compound  space group  case  method  remark  defect formation energy [eV]
AlBN2  R3m  neutral antisite boron on the aluminum sublattice (B_Al), 28-atom cell, from the pure elements  LDA  doubtful: it includes the strain energy of another functional's geometry  0.22
Ga3AlAs2Sb2  R3m  neutral antisite arsenic on the gallium sublattice (As_Ga) (next to 3 As and 1 Sb), 32-atom cell, from the pure elements  MACE-MPA-0 (machine-learned potential)  -  1.34
spinel ZnGa2O4  -  neutral oxygen vacancy (V_O), 28-atom cell, from the pure elements  PBEsol  -  4.98
B19 TiPt  Pmma  neutral antisite platinum on the titanium sublattice (Pt_Ti), 32-atom cell, Ti-rich  PET-OMAD-S (machine-learned potential)  -  2.24
WMoS4  P-6m2  neutral S vacancy (next to 3 Mo), under +2.25% of biaxial strain in the (0001) plane, 24-atom cell, from the pure elements  optB88-vdW  -  3.45
Si4Ge3C  P-43m  neutral germanium vacancy (V_Ge), 32-atom cell, from the pure elements  optB86b-vdW  doubtful: it includes the strain energy of another functional's geometry  1.95
ordered WSi1.5Ge0.5  Amm2  neutral antisite silicon on the tungsten sublattice (Si_W) (next to 2 Ge and 8 Si), 36-atom cell, from the pure elements  LAK  doubtful: it includes the strain energy of another functional's geometry  5.43
WO3  P4/nmm  neutral O vacancy (next to 1 W), 32-atom cell, O-rich  PBE  -  3.80
ordered Ge0.375Si0.625  Amm2  neutral silicon vacancy (V_Si) (next to 4 Ge), 32-atom cell, Ge-rich  rev-vdW-DF2  doubtful: it includes the strain energy of another functional's geometry  2.12
MoSiC2  P6_3mc  neutral molybdenum vacancy (V_Mo), 32-atom cell, from the pure elements  PBEsol  -  2.77
A15 Nb3Ge  -  neutral germanium vacancy (V_Ge), 32-atom cell, Nb-rich  r2SCAN  -  3.23
ScF3  Pm-3m  neutral fluorine vacancy (V_F), 32-atom cell, Sc-rich  r2SCAN  -  1.15
HfSnO4  Cmmm  neutral oxygen vacancy (V_O) (next to 1 Hf and 2 Sn), 24-atom cell, from the pure elements  PBEsol  -  4.32
B6PN5  P31m  neutral O interstitial, 36-atom cell, from the pure elements  MACE-MPA-0 (machine-learned potential)  -  1.75
Ga2SeS  P-6m2  neutral Ga vacancy (next to 1 Ga and 3 S), 32-atom cell, from the pure elements  PBE+D3(BJ)  -  3.24
ordered Sn0.2Si0.8C  I-4  neutral antisite carbon on the silicon sublattice (C_Si), 40-atom cell, from the pure elements  LDA  doubtful: it includes the strain energy of another functional's geometry  4.14
SnSi5Ge6  P3m1  neutral germanium vacancy (V_Ge) (site 4 of 6), 36-atom cell, from the pure elements  PBE  -  2.55
ordered Ga0.5Al0.5N  Cm  neutral gallium vacancy (V_Ga) (site 2 of 3), 24-atom cell, from the pure elements  TPSS  doubtful: it includes the strain energy of another functional's geometry  7.11
Al6P5N  P31m  neutral phosphorus vacancy (V_P) (site 1 of 2), 36-atom cell, from the pure elements  PBEsol  doubtful  3.44
Ga2AlPAs2  P3m1  neutral copper interstitial (Cu_i), 24-atom cell, from the pure elements  BLYP  doubtful: it includes the strain energy of another functional's geometry  2.81
Ti2CN  Pmmn  neutral antisite carbon on the nitrogen sublattice (C_N), 32-atom cell, from the pure elements  PET-OMAD-S (machine-learned potential)  -  2.10
L12 LaSn3  -  neutral tin vacancy (V_Sn), 32-atom cell, La-rich  PBEsol  -  0.04
ordered W0.25Mo0.75Te2  Pmm2  neutral hydrogen interstitial (H_i), 24-atom cell, from the pure elements  PBE  doubtful: it includes the strain energy of another functional's geometry  0.55
GeSi2N4  Cc  neutral silicon vacancy (V_Si) (site 2 of 2), 28-atom cell, from the pure elements  LAK  doubtful: it includes the strain energy of another functional's geometry  9.96
Ta2Si  Fm-3m  neutral Si vacancy, 24-atom cell, Si-rich  r2SCAN  doubtful: it includes the strain energy of another functional's geometry  2.94
Sc2InN3  P-3m1  neutral nitrogen vacancy (V_N) (next to 6 Sc), under +3% of biaxial strain in the (0001) plane ({111} on the underlying cubic axes), 24-atom cell, from the pure elements  r2SCAN  -  4.68
MgCd4ZnSe6  Pm  neutral hydrogen interstitial (H_i), 24-atom cell, from the pure elements  LDA  -  1.76
ordered Cd0.25Zn0.75O  P3m1  neutral cadmium vacancy (V_Cd), 32-atom cell, from the pure elements  PBEsol  -  4.37
W3MoS8  Pmm2  neutral Li interstitial, 24-atom cell, from the pure elements  SevenNet-l3i5+D3(BJ) (machine-learned potential)  -  -1.62
GaAlO3  Cm  neutral oxygen vacancy (V_O) (next to 1 Al and 3 Ga), 30-atom cell, from the pure elements  r2SCAN  -  5.37
NiO  R-3m  neutral O interstitial, 28-atom cell, O-rich  vdW-DF-cx  doubtful: it includes the strain energy of another functional's geometry  1.72
9R Li  R-3m  neutral interstitial lithium (Li_i), 48-atom cell, from the pure elements  PBEsol  -  0.65